First-principles data

PtNiAl2 (P21) was studied in MACE-MPA-0 (machine-learned potential), where its bulk modulus K equals 173 GPa.
Within MACE-MPA-0 (machine-learned potential), Mn2NiAg (P4/mmm) is found to have a bulk modulus K of 114 GPa.
In2GaAlSb4 (Cm) was studied in SevenNet-l3i5+D3(BJ) (machine-learned potential), where its bulk modulus K equals 44 GPa.
Within GGA-PBE, RuNiCu2Al4 (Cmmm) is found to have a bulk modulus K of 152 GPa.
Within SevenNet-l3i5 (machine-learned potential), HfTiSiGeO8 (I-4m2) is found to have a bulk modulus K of 220 GPa.
MoW2N3 (R32) was studied in PET-MAD-S 1.6 (machine-learned potential), where its bulk modulus K equals 324 GPa.
TaWMo2 (Fm-3m) was studied in GGA-PBE, where its bulk modulus K equals 256 GPa.
Within GGA-PBEsol, NiCdSn2 (P-3m1) is found to have a bulk modulus K of 81 GPa.
In2Ga2P2SbAs (Pm) was studied in GGA-PBEsol, where its bulk modulus K equals 62 GPa.
Within PET-MAD-S 1.6 (machine-learned potential), Ge2Si2C (R3m) is found to have a bulk modulus K of 98 GPa.
Within SevenNet-l3i5 (machine-learned potential), Al5GaPN5 (Cm) is found to have a bulk modulus K of 160 GPa.
ordered Sn0.75Si0.25C (P-43m) was studied in GGA-PBE, where its bulk modulus K equals 144 GPa.